Simulation summary

Within r²SCAN, K3Au3P2 (R-3m) (temperature: 600, doping: 19) is found to have a computed band gap of the bands used, negative for an overlap of 1.32 eV.
BeP$_{2}$N$_{4}$ (I-4, no. 82) (temperature: 300, doping: 19) was studied in r2SCAN's bands with HSE06's correction to the gap (without spin-orbit coupling), where its computed band gap of the bands used, negative for an overlap equals 4.40 eV.